SnSi2N4 (Cc, no. 9), O_N (site 2 of 4), 1 in every 16 substituted by r2SCAN -> substitution energy -1.12 eV
BaPdI4O12 (P1, no. 1), neutral V_O (site 4 of 12), 36-atom supercell by HSE06 -> average displacement of first-nearest-neighbor atoms away from the defect site -0.186 Å, maximum host-atom displacement 0.328 Å
Zr2Se(11-20) surface (P6_3/mmc, no. 194), film thickness 5.2 Å by HISS (remark: doubtful: it includes the strain energy of another functional's geometry) -> specific surface energy 1.72 J m⁻²
Ba3VO5 (I4/mcm, no. 140), K_Ba (10-fold site), 1 in every 12 substituted by r2SCAN+D3(BJ) -> substitution energy 1.37 eV
cubic Mg2Ge, S_Ge, 1 in every 16 substituted by r2SCAN -> lattice parameter a 6.359 Å, ⟨d⟩ from the doped site to its 8 NNs 2.846 Å, per-atom volume change ΔV/V_0 -0.375 %
La2Ir4CuGa3 (P-4m2, no. 115), neutral V_Ir (site 2 of 3), 30-atom supercell by PBEsol -> near-Fermi-level density of states (DOS, window half-width ≈ 0.4 eV) 0.497 states/eV per atom
Rb2NaRuF6(110) surface (Fm-3m, no. 225), film thickness 12.0 Å by r2SCAN -> magnetization M 0.10 μB/atom
Ni6Zn2N(111) surface (Fm-3m, no. 225), film thickness 16.6 Å by BEEF-vdW -> near-Fermi-level density of states (DOS, window half-width ≈ 0.2 eV) 0.534 states/eV per atom
triclinic hilgardite (Ca2H2B5O10Cl) (P1, no. 1), neutral V_O (site 5 of 10), 40-atom supercell, referenced to the pure elements by WC (remark: doubtful: it includes the strain energy of another functional's geometry) -> E_form 6.01 eV
Li2HgHF6 (C2/m, no. 12), neutral V_F (next to 1 Hg and 2 Li), 30-atom supercell by r2SCAN -> average displacement of first-nearest-neighbor atoms away from the defect site 0.183 Å, maximum host-atom displacement 0.314 Å
SrTiF6(110) surface (Fm-3m, no. 225), film thickness 9.1 Å by HISS -> computed smallest valence-to-conduction band gap at the same k-point 6.331 eV
MoGaO4(110) surface (I4_1md, no. 109), film thickness 9.2 Å by PBEsol -> magnetization M 0.16 μB/atom
CaHgBr2(11-20) surface (R-3m, no. 166), film thickness 10.4 Å by HSE12s+SOC (remark: doubtful: the result may owe much to the strain of another method's geometry) -> computed smallest valence-to-conduction band gap at the same k-point 2.740 eV
LuCuIn(10-10) surface (P-62m, no. 189), film thickness 18.9 Å by AM05 (remark: doubtful: it includes the strain energy of another functional's geometry) -> specific surface energy 1.70 J m⁻²
CrZn3Ir5 (Imm2, no. 44) by PBEsol -> near-Fermi-level density of states (DOS, window half-width ≈ 0.4 eV) 0.733 states/eV per atom, spin polarisation near the Fermi level 15.62 %, maximum spin magnetic moment on a single atom 1.202 μB, E_mix (ref. CrIr8 and CrZn8, both I4/mmm) -22.45 meV atom⁻¹
Mg3La3Ir2Au(10-10) surface (P-62m, no. 189), film thickness 13.1 Å by HSE06 -> computed band gap 0.00 eV
Cu2SO5 (C2/m, no. 12), N_O (site 3 of 4), 1 in every 20 substituted by HSE06 -> computed largest gap near E_F 2.449 eV, computed gap between the highest occupied and lowest unoccupied levels 2.449 eV, total spin magnetic moment of the cell 9 μB, maximum spin magnetic moment on a single atom 0.787 μB
Y2Ru3CoSi4 (P-4m2, no. 115), neutral Y_i, 30-atom supercell, referenced to the pure elements by r2SCAN+rVV10 -> E_form 5.79 eV
Li2CO3 (P6_3/mcm, no. 193), neutral V_C, 36-atom supercell, referenced to the pure elements by BLYP (remark: doubtful: it includes the strain energy of another functional's geometry) -> E_form 6.01 eV
CsFeMo2O8 (P-3m1, no. 164), neutral V_Mo, 36-atom supercell by PBEsol (remark: not the ground state) -> maximum spin magnetic moment on a single atom 3.799 μB
Au2Ag (Pnma, no. 62), neutral V_Au (site 2 of 2), 24-atom supercell by PBEsol -> near-Fermi-level density of states (DOS, window half-width ≈ 0.4 eV) 0.268 states/eV per atom
Yb2Pd2In (P4/mbm, no. 127), neutral V_Pd, 40-atom supercell, referenced to the pure elements by r2SCAN -> E_form 1.41 eV
Zr2Ti2As4Te3Se (C2, no. 5) by PET-OMAD-S (machine-learned potential) -> polycrystalline transverse sound velocity 2.826 km s⁻¹, θ_D from the mean sound velocity 339.7 K
Ba4PtPdBr2 (P2/m), neutral Ba vacancy (next to 3 Br, 1 Pd and 2 Pt), 32-atom cell, from the pure elements by r2SCAN -> E_form 2.41 eV